According to optB88-vdW//rev-vdW-DF2, an adlayer of Me-amd on Al/Cu-terminated η2-CuAl(001) (axes b < c < a) (1.48 nm² cell, Me-amd: N,N'-dimethylacetamidinate) (remark: not checked against measurements; the surface itself rearranges; at best metastable in rev-vdW-DF2; a forced packing, past saturation; may be far too high, as forms that rebuild the surface were set aside) has a ΔE_f per adsorbate at θ = 4.7 nm⁻² (ref. CH4(g), NH3(g), H2(g)) of 3.71 eV. At the optB88-vdW//rev-vdW-DF2 level, a layer of adsorbed C2H5C5H4 on an Ir(100) slab (in-plane cell area 1.19 nm²) (remark: not checked against measurements; a forced packing, past saturation) shows an adlayer formation energy per adsorbate at 4.2/nm², with gaseous CH4 and H2 as reference states of 5.60 eV. At the RPBE//rev-vdW-DF2 level, an adlayer of RuCp on Al/Ru-terminated RuAl(110) (in-plane cell area 1.77 nm²) (remark: not checked against measurements) shows an E_f per adsorbate at 3.9 nm⁻² (average, referenced to Ru(s), CH4(g) and H2(g)) of 6.90 eV. At the optB88-vdW//rev-vdW-DF2 level, a layer of adsorbed C2H5 on aluminum-terminated NiAl (100) (in-plane cell area 1.0 nm²) (remark: not checked against measurements) shows an adlayer formation energy per adsorbate at 8.0/nm², with gaseous CH4 and H2 as reference states of 0.84 eV and an adlayer formation energy per adsorbate at 9.0/nm², with gaseous CH4 and H2 as reference states of 1.00 eV. According to optB88-vdW//rev-vdW-DF2, CH3O adsorbed on Co/Si-terminated CoSi2(110) (in-plane cell area 1.21 nm²) (remark: not checked against measurements; the surface itself rearranges; at best metastable in rev-vdW-DF2; lies above a mixture of thinner and denser layers in rev-vdW-DF2; may be far too high, as forms that rebuild the surface were set aside) has a ΔE_f per adsorbate at θ = 12.4 nm⁻² (ref. CH4(g), H2O(g), H2(g)) of 0.84 eV. According to rev-vdW-DF2, SiCl adlayer on the Rh(100) surface (in-plane cell area 1.16 nm²) (remark: lies above a mixture of thinner and denser layers in rev-vdW-DF2) has a ΔE_f per adsorbate at θ = 3.4 nm⁻² (ref. SiH4(g), HCl(g), H2(g)) of -3.65 eV and a ΔE_f per adsorbate at θ = 5.2 nm⁻² (ref. SiH4(g), HCl(g), H2(g)) of -3.69 eV.